Calculated properties

With r2SCAN, we obtain for tetragonal AsPd8Sn2 (space group P4/mmm) a perceptual lightness L* of 84, an a* value of 0.00, a b* of 4 and a chroma C* of 4.

Calculations on rhombohedral B2PdPt6Sr3 (space group R-3m) with r2SCAN yield a perceptual lightness L* of 78, an a* value of 4, a b* of 7 and a chroma C* of 8.